First-principles data

Cd on Ga's site next to Zn on Ga's site in wurtzite GaN (space group P63mc) (charge -1, spin 1/2, about C1 symmetry, nucleus: Ga with 4 N at 1.92 to 1.95 Å, 1.92 Å from the atom with the most spin) was studied in r2SCAN on HSE06 geometries (remark: the isotropic part lacks core polarization; in a test radical the isotropic part was over 25% off the all-electron value), where its A$_{iso}$(⁶⁹Ga) equals -77.7 MHz and its b(⁶⁹Ga) (axial hf term, A∥ = a + 2b) equals -2.05 MHz. Within harmonic transition-state theory on r2SCAN+rVV10//rev-vdW-DF2, the reaction AlH3(N(CH3)3)* → AlH2(N(CH3)3)* + H* on Al/Ni-terminated NiAl(110) precovered with 3.7 (Cp) per nm² (A = 1.64 nm²) (remark: the same calculation in rev-vdW-DF2 missed its lab check on clean surfaces' barriers; the layer rearranges into a higher form than its reference, and a lower one may exist; may be too fast, as any rise to the separated fragments isn't counted) is found to have a log10 of the forward rate constant in s⁻¹ at 200 °C of 12.5, a log10 of the forward rate constant in s⁻¹ at 300 °C of 12.6, a log10 of the forward rate constant in s⁻¹ at 400 °C of 12.7 and a log10(reaction probability per collision from the gas) at 300 °C, site blocking by the layer ignored of 0.0.